When a copper(100) (Fm-3m) contact to lanthanum nitride (100) (Fm-3m) is calculated with r2SCAN+rVV10 with HSE06 band edges (remark: this method failed a lab check: a barrier's change between two metals on one substrate), the n-SBH is -0.285 eV and the p-SBH is 0.927 eV.
We ran r2SCAN+rVV10 with HSE06 band edges on a silver(100) (Fm-3m) contact to scandium disilicate (010) (C2/m), fit 4 (remark: this method failed a lab check: a barrier's change between two metals on one substrate) and found that its n-SBH is 2.44 eV and its p-SBH is 3.94 eV.
When a ScPt(110) (Pm-3m) contact to barium metasilicate (001) (P212121) is calculated with r2SCAN+rVV10 with HSE06 band edges (remark: this method failed a lab check: a barrier's change between two metals on one substrate), the n-SBH is 0.670 eV and the p-SBH is 5.79 eV.
We ran r2SCAN+rVV10 with HSE06 band edges on Pm-3m TmTl(100) on P-42m AgIn5Se8(001) (remark: this method failed a lab check: a barrier's change between two metals on one substrate; 4f levels left out) and found that its n-SBH is 0.464 eV and its p-SBH is 0.717 eV.
When the AuGa2/InAlP2(110) interface is calculated with r2SCAN with HSE06 band edges (remark: this method failed a lab check: a barrier's change between two contacts on one III–V crystal; this method failed a lab check: a barrier's change between two nitrides or other such compounds on Si or Ge), the n-SBH is 1.27 eV and the p-SBH is 0.960 eV.
When the gold/gallium arsenide (110) interface is calculated with r2SCAN with HSE06 band edges (remark: this method failed a lab check: a barrier's change between two contacts on one III–V crystal; this method failed a lab check: a barrier's change between two nitrides or other such compounds on Si or Ge), the n-SBH is 0.820 eV and the p-SBH is 0.405 eV. As measured, Au on GaAs has a Schottky barrier for electrons of 0.86 eV (electroplated contact) and a Schottky barrier for holes of 0.42 eV (300 K, vacuum cleaved, photoresponse).
We ran r2SCAN+rVV10 with HSE06 band edges on a tungsten disilicide (101) (I4/mmm) contact to aluminum antimonide (110) (F-43m) (remark: this method failed a lab check: a barrier's change between two metals on one substrate) and found that its n-SBH is 0.635 eV and its p-SBH is 0.919 eV.
When R-3m PtCoO2(01-12) on Fd-3m C(110) is calculated with r2SCAN+rVV10 with HSE06 band edges (remark: this method failed a lab check: a barrier's change between two metals on one substrate), the n-SBH is 3.73 eV and the p-SBH is 1.57 eV.
When a titanium disilicide (001) (Fddd) contact to Ba4Ta2O9(0001) (P63/m) is calculated with r2SCAN+rVV10 with HSE06 band edges (remark: this method failed a lab check: a barrier's change between two metals on one substrate), the n-SBH is 4.65 eV and the p-SBH is 0.949 eV.
When a palladium(110) (Fm-3m) contact to gallium nitride (11-20) (P63mc), fit 2 is calculated with r2SCAN+rVV10 with HSE06 band edges (remark: this method failed a lab check: a barrier's change between two metals on one substrate), the n-SBH is 1.49 eV and the p-SBH is 1.71 eV. In experiments on Pd on GaN, the Schottky barrier for electrons is 0.91 eV (n-type) and the Schottky barrier for holes is 1.5 eV (chemically cleaned, air-exposed surface, SXPS).
When Ag(001) on Nb2O5(100) (B-type pentoxide structure) is calculated with r2SCAN+rVV10 with HSE06 band edges, the n-SBH is 0.327 eV.
When monolayer GaSe on VN(100) is calculated with r2SCAN+rVV10 with HSE06 band edges (remark: this method failed a lab check: a barrier's change between two contacts, against spectra), the n-SBH is 0.605 eV and the p-SBH is 2.38 eV.